Formula & Case & Method & Remark & Result \\
\hline
rutile SnO2(110) terminated by 4.7 terminal and 4.7 bridging OH groups per nm² & reaction O-H* + MoCl5 → O-MoCl4* + HCl, supercell area of 1.29 nm² & rev-vdW-DF2//r2SCAN+rVV10 & not checked against measurements; other bonds change too; sensitive to the slab's thickness & reaction energy (from the separated reactants to the adsorbed products) -1.06 eV; reaction energy (from the separated reactants to the separated products) -0.78 eV; desorption energy of the gaseous product 0.28 eV \\
clean Cu(111) surface & reaction [C6H6N]* + NiCp2 → C5H5* + [C6H6N]Ni(C5H5) (NiCp2 = bis(cyclopentadienyl)nickel) at a full inhibitor layer of aniline (bound by aniline → C6H6N* + ½ H2; 5.4 per nm²), less one molecule per cell,, supercell area of 1.48 nm² & r2SCAN+rVV10 & not checked against measurements & reaction energy (from the separated reactants to the separated products) 1.16 eV \\
clean W(110) surface & bis(cyclopentadienyl)dihydridomolybdenum adsorbed on a full inhibitor layer of butanethiol (bound by BuSH → C4H9S* + ½ H2; 6.1 per nm²), less one molecule per cell,, supercell area 1.48 nm², p_gas = 10 Pa & transition-state theory on optB88-vdW//r2SCAN+rVV10 & not checked against measurements; the reference layer relaxed to a lower form; with estimated vibrations & log10 of the equilibrium fractional coverage by the intact molecule, ignoring reactions (250 °C) -7.0 \\
bare Mo(110) & reaction Mo(CO)6 → Mo(CO)6* (between the inhibitors) at a full inhibitor layer of iodoethane (bound by EtI → C2H5* + I*; 2.6 per nm²), 1.54 nm² cell, gas at 10 Pa & transition-state theory on r2SCAN+rVV10 & not checked against measurements; from a constrained structure, not a true saddle; the inhibitors move aside, over an unknown barrier; the top is only an upper limit; the top may be a constrained point on the way into the layer; with estimated vibrations & log10 of the net rate per site in s⁻¹, ignoring competing reactions (150 °C) 1.8; log10 of the net rate per site in s⁻¹, ignoring competing reactions (250 °C) 0.8; log10 of the net rate per site in s⁻¹, ignoring competing reactions (350 °C) 0.2 \\
OH-terminated amorphous HfO2 (6.7 OH nm⁻²) & reaction O-H* + HfCl4 → O-HfCl3* + HCl at a full inhibitor layer of FC6H4NH2 (bound by FC6H4NH2 + OH* → C6H5NF* + H2O; 3.3 per nm²), less one molecule per cell,, supercell area of 1.19 nm² & rev-vdW-DF2//r2SCAN+rVV10 & not checked against measurements; one patch of a glass that a learned potential made & transition-state energy (relative to the separated reactants) -0.73 eV; activation barrier (from the adsorbed state) 1.61 eV; shift of the transition-state energy by the inhibitor (inhibited less uninhibited surface, each at its best site) 0.59 eV; reaction energy (from the separated reactants to the adsorbed products) -1.06 eV; reaction energy (from the separated reactants to the separated products) -1.02 eV \\
Si(100)-(2×1), with one Cl on each dimer atom & reaction Ru(tmm)(CO)3 → Ru(tmm)(CO)2* + CO (Ru(tmm)(CO)3 = tricarbonyl(trimethylenemethane)ruthenium), 1.18 nm² cell, gas at 10 Pa & transition-state theory on HSE06-D3(BJ)//r2SCAN+rVV10 & r2SCAN+rVV10 missed its lab check on sticking probabilities & log10 of the net rate per site in s⁻¹, ignoring competing reactions (150 °C) -18.3; log10 of the net rate per site in s⁻¹, ignoring competing reactions (250 °C) -14.6; log10 of the net rate per site in s⁻¹, ignoring competing reactions (350 °C) -12.1; log10 of the net rate per site in s⁻¹, ignoring competing reactions (450 °C) -10.2 \\
bare C54-TiSi2(001) & reaction Ru(PhEt)(Et-chd) → C16H21Ru* + H* (by C-H scission, with further changes of bonds; Ru(PhEt)(Et-chd) = (1-ethyl-1,4-cyclohexadiene)(ethylbenzene)ruthenium), 1.57 nm² cell & RPBE//r2SCAN+rVV10 & not checked against measurements; other bonds change too; the slab has a lower form & reaction energy (from the separated reactants to the adsorbed products) -0.19 eV \\
germanium (100) surface, 2×1 dimer reconstruction, with one hydrogen atom on each dimer atom & reaction Ge-H* + B2H6 → Ge-B2H5* + H2, supercell area 1.28 nm², p_gas = 10 Pa & transition-state theory on rev-vdW-DF2//r2SCAN+rVV10 & not checked against measurements; other bonds change too & log10 of the rate constant of desorption of the gaseous product in s⁻¹ (250 °C) 12.4 \\